Calculated properties

Within DFT (PBE), a neutral titanium vacancy defect (Vac_Ti) in ZrTiGe2 in Pmma (32-atom cell) is found to have a DOS within ~0.4 eV of E_F of 0.552 states/eV per atom.
Within DFT (PBE), tellurium replacing phosphorus (Te_P) (site 1 of 2) in Mn2P in P-62m (1 in 9) is found to have a DOS within ~0.4 eV of E_F of 0.867 states/eV per atom, a spin polarization ratio near the Fermi energy of 24.25 %, a total magnetic moment per cell of 32.34 Bohr magnetons and a largest atomic spin magnetic moment of 2.721 Bohr magnetons.
Within DFT-LDA, Hf2ZrWO8 in P-4m2 is found to have a DOS within ~0.4 eV of E_F of 0.316 states/eV per atom and an energy of mixing ΔE_mix (reference states: Hf3WO8 and Zr3WO8, both in space group P-4m2) of 1.712 meV atom⁻¹.
A neutral aluminum-on-yttrium antisite (Al_Y) in Y2AlSi2 in C2/m (35-atom cell) was studied in r2SCAN meta-GGA, where its DOS within ~0.4 eV of E_F equals 0.391 states/eV per atom.
Within PBEsol+SOC, zirconium replacing strontium (Zr_Sr) in SrCd in Pm-3m (12.5% Zr) is found to have a DOS within ~0.4 eV of E_F of 0.742 states/eV per atom.
Within DFT (PBEsol), tantalum replacing tungsten (Ta_W) in omega-WB2 (6.25% Ta) is found to have a DOS within ~0.4 eV of E_F of 0.273 states/eV per atom.
Germanium replacing phosphorus (Ge_P) in a sheet of MnPTe3 (1 in 6) was studied in r2SCAN meta-GGA, where its DOS within ~0.4 eV of E_F equals 0.316 states/eV per atom, its spin polarization ratio near the Fermi energy equals 43.88 %, its total magnetic moment per cell equals 27.04 Bohr magnetons and its largest atomic spin magnetic moment equals 4.239 Bohr magnetons.
A neutral silicon vacancy defect (Vac_Si) (next to 1 Mo, 5 Si and 4 W) in W3Mo2Si10 in C2/m (30-atom cell) was studied in r2SCAN meta-GGA, where its DOS within ~0.4 eV of E_F equals 0.323 states/eV per atom.
TaW3Se8 in Pmm2 was studied in DFT (PBEsol), where its DOS within ~0.4 eV of E_F equals 0.260 states/eV per atom.
Chromium replacing molybdenum (Cr_Mo) in NbMoSe4 in P-6m2 (1 in 4) was studied in rev-vdW-DF2 (remark: doubtful), where its DOS within ~0.4 eV of E_F equals 0.415 states/eV per atom.
Within DFT (PBE), InAg3 in I4/mmm is found to have a DOS within ~0.4 eV of E_F of 0.310 states/eV per atom and a mixing energy relative to In and Ag in the I4/mmm structure of -40.37 meV atom⁻¹.
Within r2SCAN meta-GGA, TiMoIr3Co3 in Pm is found to have a DOS within ~0.4 eV of E_F of 0.715 states/eV per atom.
Within r2SCAN meta-GGA, titanium replacing niobium (Ti_Nb) in NbMo2Al in Ama2 (25% Ti) is found to have a DOS within ~0.4 eV of E_F of 0.673 states/eV per atom.
CoNiSi4 in R-3m was studied in DFT (PBEsol), where its DOS within ~0.4 eV of E_F equals 0.216 states/eV per atom.
A neutral niobium-on-titanium antisite (Nb_Ti) in TiTaNbC3 in P3m1 (24-atom cell) was studied in revPBE, where its DOS within ~0.4 eV of E_F equals 0.340 states/eV per atom.
Within DFT (PBE), a neutral germanium-on-titanium antisite (Ge_Ti) (site 2 of 2) in Ti2SiGe in Pmmm (32-atom cell) is found to have a DOS within ~0.4 eV of E_F of 0.639 states/eV per atom.
Within r2SCAN meta-GGA, BaSrBiSb5 in P4/mmm (remark: doubtful) is found to have a DOS within ~0.4 eV of E_F of 0.566 states/eV per atom.
W3MoSi8 in Pmmm was studied in RPBE, where its DOS within ~0.4 eV of E_F equals 0.134 states/eV per atom.
Within optB88-vdW, antimony replacing tellurium (Sb_Te) in PtTe2 in P-3m1 (8.33% Sb) is found to have a DOS within ~0.4 eV of E_F of 0.342 states/eV per atom.
MnFePdSi in F-43m was studied in WC, where its DOS within ~0.4 eV of E_F equals 0.459 states/eV per atom, its spin polarization ratio near the Fermi energy equals 44.15 % and its largest atomic spin magnetic moment equals 3.276 Bohr magnetons.
Bismuth replacing tellurium (Bi_Te) (site 2 of 4) in 1T'-MoTe2 (6.25% Bi) was studied in rev-vdW-DF2, where its DOS within ~0.4 eV of E_F equals 0.382 states/eV per atom.
Within DFT (PBEsol), lead replacing arsenic (Pb_As) (8-fold site) in Hf2SiAs3 in P-4m2 (1 in 12) is found to have a DOS within ~0.4 eV of E_F of 0.295 states/eV per atom.
Within PBEsol+D3, a neutral aluminum-on-antimony antisite (Al_Sb) (next to 1 Al and 3 Ga) in Ga2AlPSb2 in P3m1 (24-atom cell) is found to have a DOS within ~0.4 eV of E_F of 0.203 states/eV per atom.
Aluminum replacing tin (Al_Sn) in GdPt2Sn in P63/mmc (12.5% Al) was studied in DFT (PBEsol), where its DOS within ~0.4 eV of E_F equals 0.491 states/eV per atom, its spin polarization ratio near the Fermi energy equals -8.75 %, its total magnetic moment per cell equals 56.92 Bohr magnetons and its largest atomic spin magnetic moment equals 6.815 Bohr magnetons.
Ta3Nb in Fm-3m was studied in r2SCAN meta-GGA, where its DOS within ~0.4 eV of E_F equals 1.243 states/eV per atom.
Vanadium replacing tin in SnSi2Ge3 in P3m1 (1 in 4) was studied in DFT (PBE), where its DOS within ~0.4 eV of E_F equals 0.187 states/eV per atom, its spin polarization ratio near the Fermi energy equals 42.53 %, its total magnetic moment per cell equals 1.154 Bohr magnetons and its largest atomic spin magnetic moment equals 1.422 Bohr magnetons.
Within r2SCAN+D3(BJ), W2As2IBr in Pm is found to have a DOS within ~0.4 eV of E_F of 0.443 states/eV per atom and an energy of mixing ΔE_mix (reference states: WAsI and WAsBr, both in space group Pm) of 17.10 meV atom⁻¹.
Within DFT (PBEsol), a neutral silver vacancy defect (Vac_Ag) (next to 4 Ca and 8 Sn) in CaHfAg2Sn4 in P4/mmm (32-atom cell) is found to have a DOS within ~0.4 eV of E_F of 0.452 states/eV per atom.
Within DFT (PBE), L12 PtAu3 in Pm-3m is found to have a DOS within ~0.4 eV of E_F of 0.433 states/eV per atom.
WHfMo2S5Se3 in Pm was studied in DFT-LDA, where its DOS within ~0.4 eV of E_F equals 0.279 states/eV per atom.
Iridium replacing platinum (Ir_Pt) in MnP-type PtSi (1 in 16) was studied in DFT (PBE), where its DOS within ~0.4 eV of E_F equals 0.243 states/eV per atom.
Within DFT (PBE), a neutral tantalum vacancy defect (Vac_Ta) in TaNbN2 in Imm2 (32-atom cell) is found to have a DOS within ~0.4 eV of E_F of 0.228 states/eV per atom.